Calculated properties

When Sr$_4$AsNTe in Cmcm is calculated with r2SCAN+rVV10, the mean Sr Bader volume is 20.4 Å3, the mean As Bader volume is 52.2 Å3, the mean N Bader volume is 19.5 Å3 and the mean Te Bader volume is 53.0 Å3.

We ran r2SCAN+U on CuMgP$_2$O$_7$ in P-1 and found that its mean Cu Bader volume is 10.0 Å3, its mean Mg Bader volume is 5.2 Å3, its mean P Bader volume is 2.8 Å3 and its mean O Bader volume is 14.7 Å3.

We ran DFT-r2SCAN on Sr$_3$Ag$_2$Sc$_2$O$_5$S$_2$ in I4/mmm and found that its mean Ag Bader volume is 18.5 Å3, its mean Sr Bader volume is 17.3 Å3, its mean Sc Bader volume is 8.5 Å3, its mean O Bader volume is 14.7 Å3 and its mean S Bader volume is 24.9 Å3.

When DyCo(CN)$_6$ in P6$_3$/mmc is calculated with DFT-r2SCAN, the mean Dy Bader volume is 15.1 Å3, the mean Co Bader volume is 7.7 Å3, the mean C Bader volume is 10.4 Å3 and the mean N Bader volume is 21.6 Å3.

We ran DFT-r2SCAN on Sc$_5$As$_2$P$_2$ in Cmce and found that its mean Sc Bader volume is 11.5 Å3, its mean As Bader volume is 30.7 Å3 and its mean P Bader volume is 25.6 Å3.

When Sr$_3$Rh$_2$Ga$_9$ in Immm is calculated with DFT-r2SCAN, the mean Sr Bader volume is 18.6 Å3, the mean Rh Bader volume is 22.4 Å3 and the mean Ga Bader volume is 20.4 Å3.

We ran r2SCAN+U on Cs$_3$K$_2$PuF$_9$ in P-3m1 and found that its mean Cs Bader volume is 38.1 Å3, its mean K Bader volume is 18.5 Å3, its mean Pu Bader volume is 16.4 Å3 and its mean F Bader volume is 18.3 Å3.

We ran r2SCAN+U on CaMg14MnO16 in Pmmm and found that its mean Ca Bader volume is 9.6 Å3, its mean Mg Bader volume is 4.6 Å3, its mean Mn Bader volume is 8.9 Å3 and its mean O Bader volume is 14.3 Å3.